DFT results

Crystal	Case	Theory	Remark	Result
amorphous HfO2 with 6.7 OH per nm²	reaction [C6H6N]* + InMe3 → Me* + [C6H6N]InMe2 (InMe3 = trimethylindium) at a full inhibitor layer of aniline (bound by aniline + OH* → C6H6N* + H2O; 4.2 per nm²), 1.19 nm² cell	r2SCAN+rVV10	not checked against measurements; one patch of a glass that a learned potential made	apparent activation energy relative to the separated reactants 1.06 eV; activation barrier from the adsorbed state 1.72 eV; reaction energy to the adsorbed products, relative to the separated reactants -0.23 eV; ΔE<sub>rxn</sub> (separated reactants → separated products) 0.81 eV
clean TiN(100) surface	reaction [C6H5N]H* + TiBr4 → [C6H5N]TiBr3* + HBr at a full inhibitor layer of aniline (bound by aniline → C6H6N* + ½ H2; 4.5 per nm²), less one molecule per cell,, 1.78 nm² surface unit cell, gas-phase pressure of 10 Pa	transition-state theory on r2SCAN+rVV10	not checked against measurements; from a constrained structure, not a true saddle; the top may be a constrained point on the way into the layer; with estimated vibrations	activation energy of the reaction from the adsorbed state, from the local Arrhenius slope at 400 °C 0.56 eV; base-10 logarithm of the Arrhenius A factor for reaction from the adsorbed precursor state in s⁻¹ at 400 °C 12.2; log10(k/s⁻¹) from the adsorbed state at 400 °C 8.0; log10 of the fraction of impinging molecules that react at 400 °C -4.9
methylated amorphous SiO2 (a model of SiOCH), with 2.8 Si-CH3 and 1.4 OH per nm², carrying the product of O-H* + Ru(EtCp)(NC4H4) → O-Ru(EtCp)* + pyrrole	reaction Ru(EtCp)* + H2 → RuH(EtCp)* + H* (with that H on an atom that held the fragment), 1.45 nm² of surface per supercell	r2SCAN+rVV10	one patch of a glass that a learned potential made; the reference surface relaxed to a lower form; the slab may have a lower form	d(H–O) of the new bond in the product 0.99 Å; d(Ru–H) of the new bond in the product 1.69 Å